Simulation summary

Calculations on the (100) surface of HgCd2SeTe2 [I-4m2] (9.2 Å film) with revPBE+D3 yield a valence band maximum below the vacuum level of 5.16 eV. With PBE0@PBE, we obtain for a sheet of α-PbO [P4/nmm] (3 layers) a valence band maximum below the vacuum level of 5.24 eV. Calculations on the hafnium(IV) silicate(010) surface [Cmmm, #65] (t$_{film}$ = 9.7 Å) with DFT-LDA yield a valence band maximum below the vacuum level of 7.07 eV. With GGA-PBE, we obtain for the Nb$_{3}$N$_{5}$(001) surface [Cmcm, #63] (t$_{film}$ = 5.2 Å) a valence band maximum below the vacuum level of 5.38 eV. With GGA-PBE, we obtain for a 2D sheet of BiGaTa$_{2}$Se$_{8}$ [P2, #3] (2L) a valence band maximum below the vacuum level of 5.41 eV. Calculations on a 2D sheet of WMoTe$_{4}$ [Cm, #8] (2L) with DFT-LDA (remark: doubtful) yield a valence band maximum below the vacuum level of 5.11 eV. With BLYP+D3(BJ), we obtain for the LaSO(110) surface [Cmce, #64] (t$_{film}$ = 10.7 Å) a valence band maximum below the vacuum level of 3.19 eV. Calculations on the (11-20) surface of AlBN2 [P3m1] (4.3 Å film) with GGA-PBEsol yield a valence band maximum below the vacuum level of 4.98 eV. With PBE+D3(BJ), we obtain for a sheet of Sb2SeTe2 [R3m] (3 layers) (remark: doubtful) a valence band maximum below the vacuum level of 5.27 eV. With GGA-PBEsol, we obtain for a (0001) film of AlN (about 15 Å thick, with In for the outermost Al) a valence band maximum below the vacuum level of 2.63 eV. With RPBE, we obtain for the CdHgS$_{2}$(100) surface [Pmn2$_{1}$, #31] (t$_{film}$ = 6.2 Å) a valence band maximum below the vacuum level of 5.81 eV. With WC, we obtain for the (11-20) surface of Mg3ZnO4 [P3m1] (4.9 Å film) a valence band maximum below the vacuum level of 5.16 eV. With GGA-PBE, we obtain for the (010) surface of CdZn4S4Te [R3m] (8.0 Å film) a valence band maximum below the vacuum level of 5.55 eV. Calculations on the B$_{4}$N$_{3}$P(010) surface [Cm, #8] (t$_{film}$ = 4.1 Å) with HSE06@PBE yield a valence band maximum below the vacuum level of 6.81 eV. Calculations on a 2D sheet of platinum(IV) selenide with GGA-PBE yield a valence band maximum below the vacuum level of 5.75 eV. With MS2, we obtain for a sheet of Sn2GeZnO4 [Pm] (2 layers) (remark: doubtful) a valence band maximum below the vacuum level of 4.09 eV.